First-principles data

bare Ag(111) surface, ordered monolayer of the thiol C8H18S (R-SH → RS* + ½ H2, R = octyl), coverage 5.56 molecules nm⁻², 2 per surface cell
functional: r2SCAN+rVV10 on rev-vdW-DF2 geometries
remark: this kind of calculation missed its lab check; without the metal adatoms that real thiolates bind; such changes were mostly too negative
change in work function on coating: -0.86 eV

adsorbate-free monoclinic ZrO2(-111) surface, ordered monolayer of the alcohol C12H26O (R-OH → RO* + H*, R = dodecyl, H* on a surface anion), coverage 2.25 molecules nm⁻², 1 per surface cell
functional: BEEF-vdW on rev-vdW-DF2 geometries
remark: this kind of calculation missed its lab check; such changes were mostly too negative
change in work function on coating (the step in the vacuum level, with no band bending): -0.48 eV

α-Al2O3 (surface orientation (0001), no adsorbates), ordered monolayer of the amine C10H6F17N (R-NH2 → RNH2*, R = 1H,1H,2H,2H-perfluorodecyl), coverage 2.04 molecules nm⁻², 2 per surface cell
functional: rev-vdW-DF2
remark: this kind of calculation missed its lab check; such changes were mostly too negative
change in work function on coating (the step in the vacuum level, with no band bending): -0.86 eV

bare Cu(100), ordered monolayer of the phosphonic acid C18H39O3P (R-PO(OH)2 → RPO3H* + ½ H2, R = octadecyl), 4.51 molecules per nm², 2 per cell
functional: BEEF-vdW on rev-vdW-DF2 geometries
remark: this kind of calculation missed its lab check; such changes were mostly too negative
change in work function on coating: -0.67 eV

bare anatase TiO2(101), ordered monolayer of the thiol C12H10S (R-SH → RS* + H*, R = biphenyl-4-yl, H* on a surface anion), 5.17 molecules per nm², 2 per cell
functional: r2SCAN+rVV10 on rev-vdW-DF2 geometries
remark: this kind of calculation missed its lab check; such changes were mostly too negative
change in work function on coating (the step in the vacuum level, with no band bending): -0.92 eV

bare Rh(111) surface, ordered monolayer of the thiol C12H26S (R-SH → RS* + ½ H2, R = dodecyl), coverage 4.02 molecules nm⁻², 1 per surface cell
functional: optB88-vdW on rev-vdW-DF2 geometries
remark: this kind of calculation missed its lab check; such changes were mostly too negative; noisy by about 0.05 eV
change in work function on coating: -1.58 eV

bare W(110), ordered monolayer of the carboxylic acid C13H10O2 (R-COOH → RCOO* + ½ H2, R = biphenyl-4-yl), 4.04 molecules per nm², 2 per cell
functional: optB88-vdW on rev-vdW-DF2 geometries
remark: this kind of calculation missed its lab check; such changes were mostly too negative; noisy by about 0.05 eV
change in work function on coating: -1.85 eV

bare Ru(0001) surface, ordered monolayer of the alcohol C8H18O (R-OH → RO* + ½ H2, R = octyl), coverage 4.54 molecules nm⁻², 2 per surface cell
functional: optB88-vdW on rev-vdW-DF2 geometries
remark: this kind of calculation missed its lab check; such changes were mostly too negative; noisy by about 0.05 eV
change in work function on coating: -1.66 eV

bare Mo(110), ordered monolayer of the sulfonic acid C8H18O3S (R-SO3H → RSO3* + ½ H2, R = octyl), 3.58 molecules per nm², 1 per cell
functional: optB88-vdW on rev-vdW-DF2 geometries
remark: this kind of calculation missed its lab check; such changes were mostly too negative; noisy by about 0.05 eV
change in work function on coating: -2.71 eV

adsorbate-free monoclinic HfO2(001) surface, ordered monolayer of the alcohol C8H18O (R-OH → RO* + H*, R = octyl, H* on a surface anion), coverage 3.79 molecules nm⁻², 1 per surface cell
functional: BEEF-vdW on rev-vdW-DF2 geometries
remark: this kind of calculation missed its lab check; such changes were mostly too negative
change in work function on coating (the step in the vacuum level, with no band bending): -1.35 eV

pristine TiN(100), ordered monolayer of the amine C8H19N (R-NH2 → RNH2*, R = octyl), coverage 4.48 molecules nm⁻², 2 per surface cell
functional: optB88-vdW on rev-vdW-DF2 geometries
remark: this kind of calculation missed its lab check; such changes were mostly too negative; noisy by about 0.05 eV
change in work function on coating: -1.57 eV

adsorbate-free monoclinic WO3(001) surface, ordered monolayer of the thiol C12H10S (R-SH → RS* + H*, R = biphenyl-4-yl, H* on a surface anion), coverage 3.69 molecules nm⁻², 2 per surface cell
functional: r2SCAN+rVV10 on rev-vdW-DF2 geometries
remark: this kind of calculation missed its lab check; such changes were mostly too negative; protons moved, so the layer isn't quite the equation's product
change in work function on coating (the step in the vacuum level, with no band bending): -2.02 eV

bare Co(0001) surface, ordered monolayer of the phosphonic acid C11H25O3P (R-PO(OH)2 → RPO3H* + ½ H2, R = undecyl), coverage 4.76 molecules nm⁻², 1 per surface cell
functional: r2SCAN+rVV10 on rev-vdW-DF2 geometries
remark: this kind of calculation missed its lab check; such changes were mostly too negative
change in work function on coating: -1.78 eV

pristine Cu2O(111), ordered monolayer of the thiol C11H24S (R-SH → RS* + H*, R = undecyl, H* on a surface anion), coverage 4.84 molecules nm⁻², 3 per surface cell
functional: r2SCAN+rVV10 on rev-vdW-DF2 geometries
remark: this kind of calculation missed its lab check; such changes were mostly too negative; a non-stoichiometric surface may be more stable; the molecules pull a cation off the surface, and may etch it
change in work function on coating (the step in the vacuum level, with no band bending): -1.66 eV

bare Au(111) surface, ordered monolayer of the thiol C7H8S (R-SH → RS* + ½ H2, R = benzyl), coverage 3.92 molecules nm⁻², 2 per surface cell
functional: rev-vdW-DF2
remark: this kind of calculation missed its lab check; without the metal adatoms that real thiolates bind; such changes were mostly too negative; without the herringbone reconstruction
change in work function on coating: -1.27 eV

α-cristobalite SiO2(101) slab with a single-silanol surface coverage of 4.9 per nm², ordered monolayer of the aminosilane C10H16F9NSi (O-H* + R-SiMe2(NMe2) → O-SiMe2R* + HNMe2, R = 1H,1H,2H,2H-perfluorohexyl), coverage 2.45 molecules nm⁻², 2 per surface cell
functional: rev-vdW-DF2
remark: this kind of calculation missed its lab check; such changes were mostly too negative
change in work function on coating (the step in the vacuum level, with no band bending): 0.17 eV